Computed values

When the gas-phase dissociative electron attachment e⁻ + NiH(acac) → NiH⁻ + acac (acac: acetylacetonato) is calculated with r²SCAN-D4//ωB97X-D3(BJ) (remark: not checked against measurements; a ground state's spin is unsure), the thermodynamic threshold (T = 0 K) is 3.24 eV.